DFT results

MgPbSSe (R3m, rhombohedral); PBE; a 4.171 angstrom; unit-cell parameter c 22.47 angstrom; theoretical density 5.040 g/cc; ⟨dNN⟩ 2.587 angstrom; smallest first-neighbour distance of selenium 2.607 angstrom; largest Se–ligand distance in the first coordination shell 2.607 angstrom
ZnSnO2 (P4mm); rev-vdW-DF2; a 3.882 angstrom; unit-cell parameter c 4.581 angstrom; theoretical density 5.197 g/cc; ⟨dNN⟩ 2.072 angstrom
Nd2Ir2O7 (Fd-3m); PBE; a 10.41 angstrom; theoretical density 9.238 g/cc; ⟨dNN⟩ 2.094 angstrom; smallest first-neighbour distance of neodymium 2.254 angstrom; largest Nd–ligand distance in the first coordination shell 2.530 angstrom; vs measured: a = 10.375 Å (pyrochlore, polycrystal, X-ray refinement)
VNbHf₂O₈ (Cmm2, orthorhombic), uniaxial [100] strain of -3%; PBEsol; a 6.476 angstrom; lattice parameter b 6.705 angstrom; unit-cell parameter c 6.286 angstrom; theoretical density 7.650 g/cc; ⟨dNN⟩ 1.980 angstrom; smallest first-neighbour distance of oxygen 1.934 angstrom
SnHfS₄ (P3̄m1, trigonal), under an applied pressure of 2 GPa; PBE+D3(BJ); a 3.602 angstrom; unit-cell parameter c 11.18 angstrom; theoretical density 5.626 g/cc; ⟨dNN⟩ 2.545 angstrom; smallest first-neighbour distance of hafnium 2.532 angstrom; largest Hf–ligand distance in the first coordination shell 2.532 angstrom
SnAl₂ZnO₆ (P3̄m1, trigonal), -1% (0001) biaxial strain; PBE+D3(BJ); a 3.082 angstrom; unit-cell parameter c 13.71 angstrom; theoretical density 4.918 g/cc; ⟨dNN⟩ 1.891 angstrom; smallest first-neighbour distance of zinc 2.112 angstrom; largest Zn–ligand distance in the first coordination shell 2.112 angstrom
potassium hexafluorohafnate (K₂HfF₆) (Fm3̄m, cubic); r2SCAN (remark: doubtful); a 8.459 angstrom
LaYSc2O6 (R32), at 2 GPa; PBE; a 5.708 angstrom; unit-cell parameter c 13.76 angstrom; theoretical density 5.308 g/cc; ⟨dNN⟩ 2.124 angstrom; smallest first-neighbour distance of scandium 2.077 angstrom; largest Sc–ligand distance in the first coordination shell 2.106 angstrom